Crystal	Space group	Method	Width of the clear window above the lowest plasmon [eV]	Width of the hyperbolic range of photon energy [eV]	Chroma C*	Lightness L*	Redness a*	Yellowness b*
Sc5Hf2N7	C2/m	r2SCAN meta-GGA	0.83	0.00	46	32	36	-28
Sr7LaBi6Br2	Fm-3m	r2SCAN+rVV10	0.00	0.00	9	50	-3	-9
Hf6Sc8ZnN15	C2/m	r2SCAN meta-GGA	0.79	0.00	55	37	52	-17
Ni4BaF12	Im-3	r2SCAN meta-GGA	4.70	0.00	31	14	30	-9